Computed values

GeSi2C2 [R3m]
functional: SevenNet-l3i5 (machine-learned potential)
second-order elastic constant C44: 65.77 GPa
isotropic Poisson ratio (VRH): 0.274
Vickers hardness (empirical model): 11.83 GPa

tetragonal Ta₂NbRu₃ [P4/mmm, tetragonal]
functional: PET-OMat-S (machine-learned potential)
second-order elastic constant C44: 69.20 GPa
isotropic Poisson ratio (VRH): 0.355
speed of sound (longitudinal, polycrystalline): 4.957 km s⁻¹
isotropic aggregate VS: 2.349 km s⁻¹
θD from the mean sound velocity: 311.2 K

trigonal InGaAlAs₃ [P3m1, trigonal]
functional: MACE-MPA-0+D3(BJ) (machine-learned potential)
second-order elastic constant C44: 23.09 GPa

rhombohedral In₂PSb [R3̄m, rhombohedral]
functional: PET-OMAD-S (machine-learned potential)
second-order elastic constant C44: 31.71 GPa

tetragonal HfZrSiGeO₈ [I4̄m2, tetragonal]
functional: MACE-MPA-0 (machine-learned potential)
second-order elastic constant C44: 85.42 GPa
highest Gamma-point phonon wavenumber of the calculated cell: 931.9 cm-1
HfZrSi₂O₈–HfZrGe₂O₈ mixing energy (I4̄m2 endmembers as reference): 4.674 meV per atom
isotropic Poisson ratio (VRH): 0.312
speed of sound (longitudinal, polycrystalline): 7.293 km s⁻¹
isotropic aggregate VS: 3.812 km s⁻¹

rhombohedral HgZnSeTe [R3m, rhombohedral]
functional: r²SCAN+D3(BJ)
second-order elastic constant C44: 15.71 GPa
isotropic Poisson ratio (VRH): 0.340
speed of sound (longitudinal, polycrystalline): 3.341 km s⁻¹
isotropic aggregate VS: 1.643 km s⁻¹
θD from the mean sound velocity: 179.9 K

tetragonal Ca₂TiSnO₆ [P4/mmm, tetragonal]
functional: MACE-MPA-0+D3(BJ) (machine-learned potential)
second-order elastic constant C44: 84.83 GPa
highest Gamma-point phonon wavenumber of the calculated cell: 832.8 cm-1

GaAlAsSb [R3m]
functional: SevenNet-0 (machine-learned potential)
second-order elastic constant C44: 18.91 GPa
isotropic Poisson ratio (VRH): 0.320
Vickers hardness (empirical model): 3.044 GPa
speed of sound (longitudinal, polycrystalline): 4.103 km s⁻¹
isotropic aggregate VS: 2.114 km s⁻¹
θD from the mean sound velocity: 234.9 K